First-principles data

[r²SCAN] In4Al3P6As (space group Cm): volume = 23.7 Å³ per atom
[PBEsol+DMFT] CuC₄N₂H₄Cl₂ (space group C2/m, no. 12): largest lasting moment of a d shell in the paramagnet = 0.743 μB, largest instantaneous moment of a d shell = 0.879 μB
[PBEsol] Y₃Lu₃Ru₄In₂ (space group I4/mmm, no. 139): volume = 20.6 Å³ per atom
[PBEsol] AuAlS₂ (space group R-3m, no. 166): hole mass (harmonic mean over directions) = 0.603 m_e, shear modulus (Hill average) = 30.72 GPa, Young's modulus (Hill average) = 82.40 GPa, elastic constant C11 = 113.8 GPa, elastic constant C12 = 38.75 GPa
[PBEsol] scandium tantalate (ScTaO₄) (space group P2₁/c, no. 14): static dielectric constant = 53.8
[r²SCAN+D3(BJ)-ATM] Mg₄HgZnO₆ (space group C2/m, no. 12): mean electron effective mass = 0.33 electron masses
[PBEsol] Mg₂HgZn₂Se₅ (space group R3m, no. 160), [11-20] axis strained uniaxially by +2%: lowest optical phonon at the zone centre (negative if imaginary) = 20.18 cm⁻¹
[HISS] V₅Al (space group Cmmm, no. 65), P = 10 GPa (remark: without LO-TO splitting): highest zone-center phonon frequency = 428 cm⁻¹
[PET-MAD-S 1.6 (machine-learned potential)] Cd2GeSiAs4 (space group I-42m) (remark: without LO-TO splitting): highest zone-center phonon frequency = 375 cm⁻¹
[PBEsol] SrCaAl2Si2O8F2 (space group C2): shear modulus (Hill average) = 67.89 GPa, Young's modulus (Hill average) = 173.8 GPa, highest zone-centre vibration of the computed cell = 939.4 cm⁻¹, energy of mixing from CaAlSiO4F and SrAlSiO4F in the C2/c structure = 0.925 meV/atom, Poisson's ratio (Hill average) = 0.280, longitudinal speed of sound in a polycrystal = 7.670 km/s
[HSE06] Al₃Co₂ (space group P-3m1, no. 164): bulk modulus = 156 GPa
[HLE17] V6GeSi (space group Pm-3): computed band gap = 0.00 eV